compound  symmetry  method  result
Zr6RuIr5  P2/m  r2SCAN meta-GGA  wavelength (dip in reflectance) 400 nm; reflectance (dip in reflectance) 44 %
BaCuP  I41md  r2SCAN meta-GGA  mean Bader basin volume (Ba) 25.4 Å³; mean Bader basin volume (Cu) 17.4 Å³; mean Bader basin volume (P) 26.8 Å³